Simulation summary

silanol-terminated SiO₂(101) in the α-cristobalite structure, αOH = 4.9 OH/nm² (single silanols only), reaction O-AlMe2* + N2O → O-AlMe(OMe)* + N2 (oxidant's insertion; following O-H* + AlMe3 → O-AlMe2* + CH4; the grafted Al is bonded to one O and one OH of the surface), 1.63 nm² surface cell; transition-state theory on ωB97M-V//r2SCAN+rVV10 (remark: not checked against measurements); log10 k (s⁻¹) for barrier crossing from the adsorbed state, 300 °C -3.3; log10 k (s⁻¹) for barrier crossing from the adsorbed state, 400 °C -0.9
otherwise adsorbate-free Si(001)-(2×1), reaction GeH3* → GeH2* + H* (decomposition of an adsorbed fragment; the group's H moves to a surface Si atom that is bonded to its site, and its Ge atom bonds to a surface Si atom that is bonded to its site) at neighbouring atoms of two dimers in one row (Si-GeH3 and Si-H), 2.36 nm² surface cell; transition-state theory on r2SCAN+rVV10 (remark: this method missed its lab check on barriers; a state with two lone dangling bonds may have a lower, spin-polarized form; the path was followed in a higher electronic state); log10(k/s⁻¹) at 400 °C 8.7; log10(k/s⁻¹) at 600 °C 9.5; log10(k/s⁻¹) at 800 °C 10.0; log10(k/s⁻¹) at 1000 °C 10.4
otherwise H-covered Si0.5Ge0.5(001)-2×1, strained to the lattice of Si (−2.0%), reaction SiHCl3(g) → SiHCl2* + Cl* (dissociative adsorption) at the two atoms of one dimer (bare Ge and bare Ge), 2.36 nm² cell; transition-state theory on r2SCAN+rVV10 (remark: this method missed its lab check on barriers; one random arrangement of the alloy); log10 k (s⁻¹) for barrier crossing from the adsorbed state, 800 °C 9.5; log10 k (s⁻¹) for barrier crossing from the adsorbed state, 1000 °C 9.9